AlMnTa6 (space group Pm-3, No. 200) | DFT (r2SCAN) | tantalum 5d occupation number per atom 4.1 | centre of gravity of the occupied Ta 5d states with respect to the Fermi energy -2.07 eV | manganese 3d occupation number per atom 5.6 | centre of gravity of the occupied Mn 3d states with respect to the Fermi energy -2.52 eV | aluminum 3p occupation number per atom 2.4 | centre of gravity of the occupied Al 3p states with respect to the Fermi energy -3.05 eV
CoMgMnO4 (space group P2/m, No. 10) | r²SCAN+U | cobalt 3d occupation number per atom 7.2 | centre of gravity of the occupied Co 3d states with respect to the top of the valence band -2.45 eV | manganese 3d occupation number per atom 4.8 | centre of gravity of the occupied Mn 3d states with respect to the top of the valence band -4.19 eV | oxygen 2p occupation number per atom 5.1 | centre of gravity of the occupied O 2p states with respect to the top of the valence band -3.20 eV
Ca2CuO2Br2 (space group I4/mmm) | r²SCAN+U+rVV10 | copper 3d occupation number per atom 9.2 | centre of gravity of the occupied Cu 3d states with respect to the top of the valence band -3.66 eV | oxygen 2p occupation number per atom 5.3 | centre of gravity of the occupied O 2p states with respect to the top of the valence band -2.76 eV | bromine 4p occupation number per atom 5.7 | centre of gravity of the occupied Br 4p states with respect to the top of the valence band -2.40 eV
NdO14Pr3Zr4 (space group R-3m, No. 166) | DFT (r2SCAN) | praseodymium 5d occupation number per atom 1.2 | centre of gravity of the occupied Pr 5d states with respect to the top of the valence band -2.35 eV | neodymium 5d occupation number per atom 1.2 | centre of gravity of the occupied Nd 5d states with respect to the top of the valence band -2.34 eV | zirconium 4d occupation number per atom 1.7 | centre of gravity of the occupied Zr 4d states with respect to the top of the valence band -2.78 eV
beta-krypton difluoride (space group P42/mnm, No. 136) | r²SCAN+rVV10 | krypton 4p occupation number per atom 4.8 | centre of gravity of the occupied Kr 4p states with respect to the top of the valence band -3.59 eV | fluorine 2p occupation number per atom 5.4 | centre of gravity of the occupied F 2p states with respect to the top of the valence band -1.89 eV
AsPd6Sr2Zn (space group C2/m, No. 12) | DFT (r2SCAN) | palladium 4d occupation number per atom 9.5 | centre of gravity of the occupied Pd 4d states with respect to the Fermi energy -2.72 eV | zinc 3d occupation number per atom 10 | centre of gravity of the occupied Zn 3d states with respect to the Fermi energy -7.08 eV | arsenic 4s occupation number per atom 1.6 | centre of gravity of the occupied As 4s states with respect to the Fermi energy -11.99 eV
La3RuPt2 (space group P4/mmm) | DFT (r2SCAN) | lanthanum 5d occupation number per atom 2.1 | centre of gravity of the occupied La 5d states with respect to the Fermi energy -2.75 eV | lanthanum 4f occupation number per atom 0.2 | centre of gravity of the occupied La 4f states with respect to the Fermi energy -2.18 eV | ruthenium 4d occupation number per atom 7.4 | centre of gravity of the occupied Ru 4d states with respect to the Fermi energy -1.66 eV
Ag3F6I2Mn (space group C2/m, No. 12) | r²SCAN+U | fluorine 2p occupation number per atom 5.6 | centre of gravity of the occupied F 2p states with respect to the Fermi energy -3.92 eV